arsenene/PbI2 bilayer by r2SCAN+rVV10 -> adhesion energy 9.50 meV/Å², vdW gap width 3.77 angstrom, potential step due to the interface dipole 0.0561 eV